Calculated properties

We ran r²SCAN+D3(BJ)+SOC on monoclinic Cd<sub>2</sub>P<sub>3</sub>I [#15] (remark: doubtful: it includes the strain energy of another functional's geometry) and found that its formation energy is -0.38 eV per atom.
When rhombohedral Hf<sub>3</sub>NbO [#166] is calculated with LAK, the density of states within about 0.4 eV of the Fermi level is 0.506 states/eV per atom.
When orthorhombic Ti<sub>3</sub>PdAl<sub>2</sub> [#65] is calculated with SevenNet-0 (machine-learned potential), the bulk modulus is 141 GPa.
We ran DFT-PBEsol on a neutral Co antisite on the Rh site (next to 2 Co and 10 Rh) in cubic Rh<sub>7</sub>Co [#225] (32-atom supercell, Rh-rich conditions) (remark: not the ground state) and found that its formation energy is -0.09 eV.
When the (110) surface plane of cubic YPdAuIn [#216] (film thickness 7.2 Å) is calculated with DFT-PBEsol, the work function is 3.80 eV.
We ran r²SCAN+SOC on a Hf substitutional on Zr (next to 2 N and 2 Ru) in orthorhombic Zr<sub>4</sub>RuN<sub>2</sub> [#63] (1 in every 16 substituted) and found that its substitution energy is -0.01 eV.
When the (11-20) surface plane of trigonal MgPb<sub>2</sub>S<sub>2</sub>Se [#164] (film thickness 8.1 Å) is calculated with DFT (LDA) (remark: doubtful: it includes the strain energy of another functional's geometry), the surface energy is 0.52 J/m².
When the (100) surface of Zr2MoGe2 [P4/mbm] (13.6 Å film) is calculated with vdW-DF3-opt2, the density of states within about 0.2 eV of the Fermi level is 0.722 states/eV per atom.
When a Gd substitutional on La in cubic La<sub>2</sub>Zr<sub>2</sub>O<sub>7</sub> [#227] (1 in every 8 substituted) is calculated with DFT-PBEsol, the substitution energy is 0.22 eV.
When the (100) surface plane of triclinic SbAlTe<sub>3</sub> [#2] (film thickness 8.1 Å) is calculated with WC (remark: doubtful: it includes the strain energy of another functional's geometry), the surface energy is 0.13 J/m².
We ran DFT-PBEsol on the neutral Ca vacancy (next to 3 Al, 6 Ca and 5 Mg) in orthorhombic Ca<sub>3</sub>Mg<sub>2</sub>Al [#65] (simulation box of 36 atoms) and found that its density of states within about 0.4 eV of the Fermi level is 0.731 states/eV per atom.
When the (11-20) surface plane of rhombohedral Gd<sub>2</sub>CCl [#166] (film thickness 7.3 Å) is calculated with hybrid DFT (HSE06), the density of states within about 0.2 eV of the Fermi level is 0.163 states/eV per atom, the spin polarisation near the Fermi level is 90.79 % and the largest spin moment on one atom is 7.116 μB.